Calculated properties

## zinc-blende ZnS (#216), Bi incorporated on the S sublattice (BiS)
DD-RSH-CAM results
remark: this method missed its lab check on levels
zero-phonon line energy E_ZPL for capture of a hole by the defect with charge -1: 2.25 eV
structural relaxation energy after a defect of charge -1 captures a hole: 0.43 eV
mean phonon energy ħω for hole capture at q = -1: 28 meV
lower limit of the Huang-Rhys parameter for hole capture at q = -1: 15.1
crossing-point barrier for nonradiative multiphonon hole capture by the center in charge state -1: 1.94 eV
peak photon energy emitted if hole capture by the -1 charge state is radiative: 1.82 eV